DFT results

Crystal  Space group  Case  Method  Result  expt.
stannite CdCu2SiTe4  -  -  DFT (r2SCAN)  calculated density 5.77 g cm⁻³; E_compound − E_competing phases 10 meV atom⁻¹; cohesive energy of the solid 3.06 eV atom⁻¹  density = 5.8811 g/cm³ (tetragonal, calculated from X-ray cell)
In2O3  C2/m  no spin  DFT (r2SCAN)  calculated density 6.99 g cm⁻³; cohesive energy of the solid 4.43 eV atom⁻¹  In2O3 (D5_3, Ia-3): density = 7.179 g/cm³; In2O3 (Ia-3): cohesive energy = 4.49 eV per atom
VZr8Y7N16  P-1, No. 2  -  DFT (r2SCAN)  calculated density 6.54 g cm⁻³; cohesive energy of the solid 6.77 eV atom⁻¹; N(EF) 0.242 per eV per atom  -
Cu4Rh  R-3m, No. 166  -  DFT (r2SCAN)  calculated density 9.82 g cm⁻³; E_compound − E_competing phases 28 meV atom⁻¹; cohesive energy of the solid 4.18 eV atom⁻¹; N(EF) 0.49 per eV per atom  -